DFT results

one adsorbed Cu atom at a B-type step (triangular microfacet) of Cu(111) with an alternating Cu–Ge step edge was studied in transition-state theory on PBEsol with r2SCAN+rVV10's prefactor (remark: the same calculation in r2SCAN+rVV10 missed its lab check on barriers; the added element's arrangement is assumed; only a scale, as the barrier is under 3 kT), where its adatom jump rate per path on the terrace at 250 °C equals 2.3e+11 s⁻¹ and its adatom jump rate per path on the terrace at 400 °C equals 3.8e+11 s⁻¹.